Calculated properties

Zr₃Au deposited on AlN(0001̄) | r²SCAN | interfacial energy σ 1.70 J m-2
VPt on AlN(0001) | r²SCAN | interfacial energy σ 2.08 J m-2
Imm2 Cu2GeTe3(101) on P-3m1 HfSe2(0001) | r2SCAN+rVV10 | smallest cross-interface atomic separation 2.57 angstrom | potential step due to the interface dipole -0.36 eV
TaRu(101) on top of Ge(100) | r2SCAN+rVV10 (remark: this method failed a lab check: work of separation) | ideal work of separation 2.70 J m-2
MgRh on SiGe(001) | r2SCAN with HSE06 band edges (remark: this method failed its lab check) | n-type SBH 0.57 eV | p-type SBH 0.46 eV
TiH2 on AlGaAs2(001) | r²SCAN | interfacial energy σ 0.92 J m-2
Ni(111)–OsO₂(110) (rutile structure) interface | r2SCAN+rVV10 | ideal work of separation 2.41 J m-2 | interfacial work of adhesion (bounded above by 2γ of the metal) 2.41 J m-2 | angle of contact 91 ° | metal–substrate distance 1.39 angstrom
RuO₂ deposited on InGaAs₂(001) | r²SCAN | interfacial energy σ -1.41 J m-2
Rh2P on 6H-SiC(000-1) | r²SCAN | interfacial energy σ 1.46 J m-2
F-43m InAs(110) on F-43m SiC(110) | r2SCAN+rVV10 | ideal work of separation 1.59 J m-2 | smallest cross-interface atomic separation 2.26 angstrom | potential step due to the interface dipole -0.46 eV
Ni₂P deposited on β-Ga₂O₃(001) | r2SCAN with HSE06 band edges (remark: this method failed its lab check) | n-type SBH 0.90 eV | p-type SBH 3.29 eV
monolayer MoS2 on Tl(0001) | r2SCAN+rVV10 with HSE06 band edges (remark: this method failed a lab check: a barrier's change between two contacts, against spectra) | n-type SBH 0.219 eV | p-type SBH 1.858 eV
Cu₂SiSe₃(010)/NaMgF₃(001) heterostructure | r2SCAN+rVV10 with HSE06 band edges | valence band offset (film relative to the substrate) 6.36 eV | conduction band offset (film relative to the substrate) -1.84 eV
Cu(111)–Sn-terminated CaSnO₃(010) (orthorhombic perovskite structure) interface | r2SCAN+rVV10 (remark: this method failed a lab check: a work of adhesion's change between two substrates) | ideal work of separation 1.63 J m-2 | interfacial work of adhesion (bounded above by 2γ of the metal) 1.63 J m-2 | angle of contact 97 °
VSb₂ deposited on CdZnTe₂(110) | r2SCAN with HSE06 band edges (remark: this method failed its lab check) | n-type SBH 0.71 eV | p-type SBH 0.77 eV
BeTe(110)/c-BN(110) heterostructure | r2SCAN+rVV10 with HSE06 band edges | valence band offset (film relative to the substrate) 3.06 eV | conduction band offset (film relative to the substrate) -0.35 eV
Ge/AlGaAs (6.25% Al) interface grown on Zn₀.₆₂₅Mg₀.₃₇₅Se(110) | HSE06 + spin-orbit coupling (remark: this method failed a lab check: barrier for electrons) | conduction band offset (second layer relative to the first layer) 0.049 eV
In0.1875Ga0.8125As0.8125P0.1875/AlAs on GaAs(001) | HSE06 + spin-orbit coupling | conduction band offset (second layer relative to the first layer) 0.192 eV | valence band offset (first layer relative to the second layer) 0.548 eV | computed Eg(first layer) 1.232 eV | computed Eg(second layer) 1.971 eV
Fe(110)–MgO(001) (rock salt structure) interface | r2SCAN+rVV10 (remark: this method failed a lab check: a work of adhesion's change between two substrates) | ideal work of separation 0.90 J m-2 | interfacial work of adhesion (bounded above by 2γ of the metal) 0.90 J m-2 | angle of contact 133 °; vs lab value: Fe on MgO: work of adhesion 1.11 J/m² (liquid metal, in vacuum, sessile drop contact angle)
cubic C(111) on top of CoSi₂(111) | r2SCAN+rVV10 (remark: an idealized interface; this method failed its lab check) | inverse interface capacitance (electronic and ionic response) -3.6 m²/F | interface contribution to EOT (relaxed ions) -1.2 angstrom
As in place of Si at the interface of Er3Si5(11-21) on Si(001), 0.42×10¹⁴ per cm² | r²SCAN (remark: an idealized interface; this method failed its lab check) | E_seg (from bulk Si) -1.13 eV | segregation energy E_seg from the Er₃Si₅ interior -0.48 eV | electron barrier change due to interface doping, ΦBn(doped) − ΦBn(clean) -0.01 eV
Hg0.3125Cd0.6875S0.125Te0.875/InSb on InSb(110) | HSE06 + spin-orbit coupling | valence band offset (first layer relative to the second layer) -0.548 eV | computed Eg(first layer) 0.542 eV | computed Eg(second layer) 0.077 eV
ThOS(001) on top of La₂Sn₂O₇(100) | r2SCAN+rVV10 | ideal work of separation 0.98 J m-2 | smallest cross-interface atomic separation 2.40 angstrom | potential step due to the interface dipole 1.20 eV
SrCuAs(0001) on top of Sb₂Te₂Se(0001) | r2SCAN+rVV10 | ideal work of separation 0.85 J m-2 | smallest cross-interface atomic separation 3.38 angstrom | potential step due to the interface dipole -1.85 eV